DFT results

With DD-RSH-CAM with spin-orbit coupling, we obtain for GeOsSe (space group P2₁/c) a calculated excess of the least direct gap over the band gap by DD-RSH-CAM of 0.24 eV.
Calculations on Ta₂MoC₃ (space group I4/mmm) with r²SCAN yield a formation energy of -0.42 eV per atom.
Calculations on VO (space group Pmmn) (double counting: following, kelvin: 600) with PBEsol+DMFT at 600 K, paramagnetic yield a paramagnet's gap by DMFT of 2.3 eV, a paramagnet's largest lasting local moment along one axis by DMFT of 2.90 μB and a largest instantaneous local moment along one axis by DMFT of 2.94 μB.
With r²SCAN+rVV10, we obtain for RbHfON (space group P4/nmm) (face: (0 0 1)) a share of the equilibrium shape on {001} of 62 %.